DFT results

crystal  system  method  remark  plane-resolved DOS at E = E_F in cation plane no. 7 [per eV per cation]  plane-resolved DOS at E = E_F in cation plane no. 8 [per eV per cation]
shorted FeCAP made of (001)-oriented Pca21 HfO₂ and (111)-oriented, titanium-terminated TiN electrodes  8 cation planes thick, rock-salt TiN strained to fit the film, abrupt single-domain model, polarization counted from cubic fluorite, polarized from bottom to top, with one O moved from the film's outermost layer into the electrode at the top interface, one per 79 Å², neutral cell, planes counted from the interface that the polarization points away from  r2SCAN+rVV10  not checked against measurements; an electrode reconstructed; the defect may be spread over several sites  0.027  0.31
a shorted capacitor of polar (Pca21) Hf0.5Zr0.5O2 (001) between W(110) electrodes  8 cation planes thick, ordered alloy, bcc W strained to fit the film, abrupt single-domain model, polarization counted from cubic fluorite, with Nb in place of the metal of the electrode's first plane at its top interface, polarized away from the top interface, planes counted from the interface that the polarization points away from  r2SCAN+rVV10  not checked against measurements  0.0080  0.21
(0001)-oriented wurtzite Zn₀.₆₇Mg₀.₃₃O between short-circuited aluminum-terminated NiAl(001) electrodes  8 cation planes thick, ordered alloy with zigzag chains of the rarer cation, CsCl-type NiAl strained to fit the film, single domain, planes counted from the interface that the polarization points away from  r2SCAN+rVV10  not checked against measurements; an interface reacted  0.016  0.052
shorted FeCAP made of (001)-oriented Pca21 Hf₀.₅Zr₀.₅O₂ and (100)-oriented, oxygen-terminated RuO₂ electrodes  8 cation planes thick, ordered alloy, rutile RuO2 strained to fit the film, abrupt single-domain model, polarization counted from cubic fluorite, with 1/2 N added for each outermost cation at its top interface, polarized toward the top interface, planes counted from the interface that the polarization points away from  r2SCAN+rVV10  not checked against measurements  0.0021  0.036
(0001)-oriented wurtzite AlN between short-circuited titanium-terminated TiN(111) electrodes  8 cation planes thick, rock-salt TiN strained to fit the film, abrupt single-domain model, with 1/3 N added for each outermost cation at its top interface, polarized away from the top interface, planes counted from the interface that the polarization points away from  r2SCAN+rVV10  not checked against measurements  0.0037  0.012
shorted FeCAP made of (001)-oriented Pca21 Hf₀.₅Zr₀.₅O₂ and (111)-oriented, titanium-terminated TiN electrodes  8 cation planes thick, ordered alloy, rock-salt TiN strained to fit the film, abrupt single-domain model, polarization counted from cubic fluorite, with 1/2 O removed and 1/2 N added for each outermost cation at its top interface, polarized away from the top interface, planes counted from the interface that the polarization points away from  r2SCAN+rVV10  not checked against measurements; the film became distorted at an interface  0.059  0.33
Pca2_1 Hf₀.₅Zr₀.₅O₂(001) ferroelectric capacitor with RuAl(110) top and bottom electrodes in short circuit  8 cation planes thick, ordered alloy, CsCl-type RuAl strained to fit the film, abrupt single-domain model, polarization counted from cubic fluorite, with 1 O removed for each outermost cation at its top interface, polarized away from the top interface, planes counted from the interface that the polarization points away from  r2SCAN+rVV10  not checked against measurements  0.0049  0.091
(0001)-oriented wurtzite GaN between short-circuited vanadium-terminated VN(111) electrodes  8 cation planes thick, rock-salt VN strained to fit the film, single domain, planes counted from the interface that the polarization points away from  r2SCAN+rVV10  not checked against measurements; an interface reacted  0.016  0.071
wurtzite-structured Al₀.₇₅Y₀.₂₅N(0001) thin film with cobalt (0001) top and bottom electrodes shorted together  8 cation planes thick, ordered alloy with zigzag chains of the rarer cation, hcp Co strained to fit the film, abrupt single-domain model, planes counted from the interface that the polarization points away from  r2SCAN+rVV10  not checked against measurements  0.0098  0.042